Crystal	Space group	Case	Method	Remark	Result	experiment
NaBH₄	P4₂/nmc	(110) surface, t_film = 9.0 Å	vdW-DF-C09	-	electron affinity 0.41 eV	-
In₂PdIrMg₄	P6̄m2	point defect Vac_Mg× (next to 3 In, 1 Ir, 4 Mg and 3 Pd), 32-atom supercell, referenced to the pure elements	r2SCAN+SOC	doubtful: it includes the strain energy of another functional's geometry	formation energy E_f 0.79 eV	-
ZnCaBa	P4/nmm	(100) surface, t_film = 9.6 Å	HSEsol	-	workfunction 2.72 eV	-
Al₄AgCo₂Ir	R3̄m	-	SevenNet-l3i5 (machine-learned potential)	-	G_VRH 42.72 GPa; aggregate Young's modulus Y (VRH) 117.6 GPa; elastic tensor component C11 241.9 GPa; elastic tensor component C12 143.4 GPa; elastic tensor component C13 116.6 GPa; elastic tensor component C33 205.9 GPa	-
VTlCs₂Se₄	I4̄2m	(100) surface, t_film = 8.4 Å	r2SCAN+D3(BJ)	-	surface energy 0.26 J m-2	-
Rh₂Mo	Pnma	(100) surface, t_film = 4.7 Å	r²SCAN	-	workfunction 4.74 eV	-
CuIr₄Y₂P₃	P4̄m2	point defect Te_P (4-fold site), 1 out of 12	r²SCAN	-	a-axis lattice constant 4.038 Å; lattice parameter c 9.988 Å; ⟨dNN⟩ (dopant site, 4-fold coordination) 2.614 Å; atomic volume change ΔΩ/Ω0 1.753 %	-
delafossite InCuO₂	-	point defect Mo_In, 1 out of 7	HSE06	-	theoretical largest gap near EF 1.338 eV; theoretical gap between the highest occupied and lowest unoccupied levels 1.338 eV; total magnetic moment per cell 3 μB; largest on-site spin moment 2.546 μB	-
Sc3Pd2Zn	P4/mmm	(110) surface, 7.0 Å film	PET-MAD-S 1.6 (machine-learned potential)	-	surface energy 1.34 J m-2	-
Ag₂Pt₃	I4/mmm	(001) surface, t_film = 10.1 Å	r2SCAN+SOC	doubtful: it includes the strain energy of another functional's geometry	surface energy 1.09 J m-2	-
SnCdPb₆S₈	P2/m	point defect Vac_S× (next to 2 Cd and 4 Pb), 32-atom supercell, referenced to the pure elements	r2SCAN+SOC	doubtful: it includes the strain energy of another functional's geometry	formation energy E_f 2.24 eV	-
β-Cr₂N	P3̄1m	(101̄0) surface, t_film = 8.2 Å	HSE12s	-	workfunction 4.50 eV	Cr2N (P-31m): work function = 3.45 eV (film, ion-plasma coating, glow-discharge cleaned, contact potential difference)